Calculated properties

Task: estimate the r2SCAN+U result for FeMgPb2O6 [R3].
Answer: magnesium electric field gradient (Vzz) 0.33 ×10²¹ V/m², quadrupole asymmetry parameter for magnesium 0.00, Mg quadrupolar coupling magnitude 1.58 MHz, highest Mg NQR frequency 0.473 MHz, iron electric field gradient (Vzz) 2.25 ×10²¹ V/m² and quadrupole asymmetry parameter for iron 0.00

Q: What does r²SCAN give for Zn12Ag3Ti [P4/mmm]?
A: The titanium electric field gradient (Vzz) is 0.47 ×10²¹ V/m², the quadrupole asymmetry parameter for titanium is 0.00, the Ti quadrupolar coupling magnitude is 2.79 MHz and the highest Ti NQR frequency is 0.597 MHz.

Q: What does r2SCAN+U give for Fe3B7O13I boracite [F-43c]?
A: The iron electric field gradient (Vzz) is 16.1 ×10²¹ V/m², the quadrupole asymmetry parameter for iron is 0.88, the iodine electric field gradient (Vzz) is -0.67 ×10²¹ V/m², the quadrupole asymmetry parameter for iodine is 0.00, the I quadrupolar coupling magnitude is 11.1 MHz and the highest I NQR frequency is 3.34 MHz.

Q: What does r²SCAN give for Al5Y4Ca [P4/mmm]?
A: The calcium electric field gradient (Vzz) is -0.50 ×10²¹ V/m², the quadrupole asymmetry parameter for calcium is 0.00, the Ca quadrupolar coupling magnitude is 0.492 MHz and the highest Ca NQR frequency is 0.105 MHz.

Task: estimate the r²SCAN result for Zn6Ga5Al [C2/m].
Answer: aluminum electric field gradient (Vzz) -2.46 ×10²¹ V/m², quadrupole asymmetry parameter for aluminum 0.08, Al quadrupolar coupling magnitude 8.73 MHz and highest Al NQR frequency 2.61 MHz

Task: estimate the r²SCAN result for RuV2Ge [Ama2].
Answer: ruthenium electric field gradient (Vzz) 5.76 ×10²¹ V/m², quadrupole asymmetry parameter for ruthenium 0.23, Ru quadrupolar coupling magnitude 64.0 MHz, highest Ru NQR frequency 19.0 MHz, germanium electric field gradient (Vzz) 2.18 ×10²¹ V/m² and quadrupole asymmetry parameter for germanium 0.64

Task: estimate the r²SCAN result for ZnAuTi6 [Pm-3].
Answer: titanium electric field gradient (Vzz) 3.76 ×10²¹ V/m², quadrupole asymmetry parameter for titanium 0.56, Ti quadrupolar coupling magnitude 22.4 MHz, highest Ti NQR frequency 4.65 MHz, zinc electric field gradient (Vzz) -0.15 ×10²¹ V/m² and quadrupole asymmetry parameter for zinc 0.58

Q: What does r2SCAN+rVV10 give for CeCs2S2Cl2 [I4/mmm]?
A: The cesium electric field gradient (Vzz) is -3.10 ×10²¹ V/m², the quadrupole asymmetry parameter for cesium is 0.00, the Cs quadrupolar coupling magnitude is 0.257 MHz, the highest Cs NQR frequency is 0.055 MHz, the sulfur electric field gradient (Vzz) is -0.39 ×10²¹ V/m² and the quadrupole asymmetry parameter for sulfur is 0.30.

Task: estimate the r²SCAN result for URbO3F [P21/m].
Answer: rubidium electric field gradient (Vzz) -4.29 ×10²¹ V/m², quadrupole asymmetry parameter for rubidium 0.20, Rb quadrupolar coupling magnitude 13.9 MHz, highest Rb NQR frequency 6.97 MHz, uranium electric field gradient (Vzz) 57.9 ×10²¹ V/m² and quadrupole asymmetry parameter for uranium 0.01

Task: estimate the r²SCAN result for Zn2Ag3Mg2 [C2/m].
Answer: magnesium electric field gradient (Vzz) 0.21 ×10²¹ V/m², quadrupole asymmetry parameter for magnesium 0.66, Mg quadrupolar coupling magnitude 0.994 MHz, highest Mg NQR frequency 0.278 MHz, zinc electric field gradient (Vzz) 0.80 ×10²¹ V/m² and quadrupole asymmetry parameter for zinc 0.21

Q: What does r²SCAN give for CsH5P2O8 [P21/c]?
A: The cesium electric field gradient (Vzz) is 3.02 ×10²¹ V/m², the quadrupole asymmetry parameter for cesium is 0.17, the Cs quadrupolar coupling magnitude is 0.250 MHz and the highest Cs NQR frequency is 0.054 MHz.

Q: What does r2SCAN+rVV10 give for Bi4Ca8H2O [I4/mmm]?
A: The oxygen electric field gradient (Vzz) is 3.47 ×10²¹ V/m², the quadrupole asymmetry parameter for oxygen is 0.00, the O quadrupolar coupling magnitude is 2.15 MHz, the highest O NQR frequency is 0.644 MHz and the hydrogen electric field gradient (Vzz) is 0.00 ×10²¹ V/m².

Q: What does r²SCAN give for NiSr4 [Pm-3m]?
A: The nickel electric field gradient (Vzz) is 0.00 ×10²¹ V/m².

Task: estimate the r²SCAN result for Ni5MgSc4 [P4/mmm].
Answer: magnesium electric field gradient (Vzz) 0.02 ×10²¹ V/m²

Q: What does r²SCAN give for NiPdAl2 [P4/mmm]?
A: The nickel electric field gradient (Vzz) is 0.24 ×10²¹ V/m², the quadrupole asymmetry parameter for nickel is 0.00, the Ni quadrupolar coupling magnitude is 0.954 MHz, the highest Ni NQR frequency is 0.477 MHz, the palladium electric field gradient (Vzz) is 0.72 ×10²¹ V/m² and the quadrupole asymmetry parameter for palladium is 0.00.

Task: estimate the r²SCAN result for AgCu5La [Pnma].
Answer: lanthanum electric field gradient (Vzz) 2.56 ×10²¹ V/m², quadrupole asymmetry parameter for lanthanum 0.28, La quadrupolar coupling magnitude 12.8 MHz, highest La NQR frequency 2.72 MHz, silver electric field gradient (Vzz) -1.90 ×10²¹ V/m² and quadrupole asymmetry parameter for silver 0.85

Q: What does r²SCAN give for GaRu6V5 [Cmmm]?
A: The gallium electric field gradient (Vzz) is 0.39 ×10²¹ V/m², the quadrupole asymmetry parameter for gallium is 0.19, the Ga quadrupolar coupling magnitude is 1.60 MHz and the highest Ga NQR frequency is 0.805 MHz.

Task: estimate the r2SCAN+rVV10 result for RbGeBr2F [P21/m].
Answer: fluorine electric field gradient (Vzz) 11.5 ×10²¹ V/m² and quadrupole asymmetry parameter for fluorine 0.02

Task: estimate the r2SCAN+rVV10 result for AgRb2CsS2 [Pnnm].
Answer: cesium electric field gradient (Vzz) 5.64 ×10²¹ V/m², quadrupole asymmetry parameter for cesium 0.28, Cs quadrupolar coupling magnitude 0.468 MHz, highest Cs NQR frequency 0.099 MHz, rubidium electric field gradient (Vzz) -2.65 ×10²¹ V/m² and quadrupole asymmetry parameter for rubidium 0.39

Q: What does r2SCAN+rVV10 give for C6H4CuNO2 [Fdd2]?
A: The nitrogen electric field gradient (Vzz) is -5.77 ×10²¹ V/m², the quadrupole asymmetry parameter for nitrogen is 0.16, the N quadrupolar coupling magnitude is 2.85 MHz, the highest N NQR frequency is 2.25 MHz, the copper electric field gradient (Vzz) is -10.5 ×10²¹ V/m² and the quadrupole asymmetry parameter for copper is 0.36.

Q: What does r²SCAN give for Ca3NiAl3Si2 [P-62m]?
A: The silicon electric field gradient (Vzz) is -5.41 ×10²¹ V/m² and the quadrupole asymmetry parameter for silicon is 0.00.

Task: estimate the r2SCAN+rVV10 result for RhIBr2 [C2/m].
Answer: rhodium electric field gradient (Vzz) 1.42 ×10²¹ V/m², quadrupole asymmetry parameter for rhodium 0.11, iodine electric field gradient (Vzz) -70.1 ×10²¹ V/m², quadrupole asymmetry parameter for iodine 0.19, I quadrupolar coupling magnitude 1166 MHz and highest I NQR frequency 347 MHz

Task: estimate the r2SCAN+rVV10 result for SbTeSe3 [P21/m].
Answer: antimony electric field gradient (Vzz) -6.72 ×10²¹ V/m², quadrupole asymmetry parameter for antimony 0.22, Sb quadrupolar coupling magnitude 88.2 MHz, highest Sb NQR frequency 26.2 MHz, tellurium electric field gradient (Vzz) 24.1 ×10²¹ V/m² and quadrupole asymmetry parameter for tellurium 0.51

Q: What does r2SCAN+rVV10 give for Sr8P5Cl [I-4]?
A: The chlorine electric field gradient (Vzz) is 0.33 ×10²¹ V/m², the quadrupole asymmetry parameter for chlorine is 0.00, the Cl quadrupolar coupling magnitude is 0.661 MHz and the highest Cl NQR frequency is 0.331 MHz.

Q: What does r2SCAN+U give for VIn2F4 [I4/mmm]?
A: The indium electric field gradient (Vzz) is -0.68 ×10²¹ V/m², the quadrupole asymmetry parameter for indium is 0.01, the In quadrupolar coupling magnitude is 12.7 MHz, the highest In NQR frequency is 2.12 MHz, the vanadium electric field gradient (Vzz) is -0.87 ×10²¹ V/m² and the quadrupole asymmetry parameter for vanadium is 0.00.

Q: What does r2SCAN+U+rVV10 give for CuAgBaBr5 [C2/c]?
A: The copper electric field gradient (Vzz) is -4.66 ×10²¹ V/m², the quadrupole asymmetry parameter for copper is 0.05, the Cu quadrupolar coupling magnitude is 24.8 MHz and the highest Cu NQR frequency is 12.4 MHz.

Task: estimate the r2SCAN+U result for MgGe2VO6 [P21/c].
Answer: magnesium electric field gradient (Vzz) -2.06 ×10²¹ V/m², quadrupole asymmetry parameter for magnesium 0.06, Mg quadrupolar coupling magnitude 9.92 MHz, highest Mg NQR frequency 2.98 MHz, vanadium electric field gradient (Vzz) 0.90 ×10²¹ V/m² and quadrupole asymmetry parameter for vanadium 0.85

Q: What does r²SCAN give for InRh5YAs2 [P4/mmm]?
A: The yttrium electric field gradient (Vzz) is -7.63 ×10²¹ V/m², the quadrupole asymmetry parameter for yttrium is 0.00, the indium electric field gradient (Vzz) is -0.05 ×10²¹ V/m², the quadrupole asymmetry parameter for indium is 0.00, the In quadrupolar coupling magnitude is 0.949 MHz and the highest In NQR frequency is 0.158 MHz.

Task: estimate the r²SCAN result for Y2NiPd3Al4 [P-4m2].
Answer: yttrium electric field gradient (Vzz) 2.97 ×10²¹ V/m², quadrupole asymmetry parameter for yttrium 0.10, nickel electric field gradient (Vzz) -0.12 ×10²¹ V/m², quadrupole asymmetry parameter for nickel 0.00, Ni quadrupolar coupling magnitude 0.452 MHz and highest Ni NQR frequency 0.226 MHz

Task: estimate the r2SCAN+rVV10 result for Sn2YNaBr8 [P2/m].
Answer: sodium electric field gradient (Vzz) 0.43 ×10²¹ V/m², quadrupole asymmetry parameter for sodium 0.50, Na quadrupolar coupling magnitude 1.09 MHz, highest Na NQR frequency 0.566 MHz, yttrium electric field gradient (Vzz) 1.00 ×10²¹ V/m² and quadrupole asymmetry parameter for yttrium 0.36

Q: What does r2SCAN+U give for Ba2La2MnW2O12 [R-3m]?
A: The barium electric field gradient (Vzz) is 1.37 ×10²¹ V/m², the quadrupole asymmetry parameter for barium is 0.00, the Ba quadrupolar coupling magnitude is 7.85 MHz, the highest Ba NQR frequency is 3.92 MHz, the lanthanum electric field gradient (Vzz) is -11.4 ×10²¹ V/m² and the quadrupole asymmetry parameter for lanthanum is 0.00.

Q: What does r2SCAN+rVV10 give for NpAc2N2Te2 [C2/m]?
A: The actinium electric field gradient (Vzz) is 21.1 ×10²¹ V/m², the quadrupole asymmetry parameter for actinium is 0.70, the nitrogen electric field gradient (Vzz) is -0.82 ×10²¹ V/m², the quadrupole asymmetry parameter for nitrogen is 0.18, the N quadrupolar coupling magnitude is 0.406 MHz and the highest N NQR frequency is 0.322 MHz.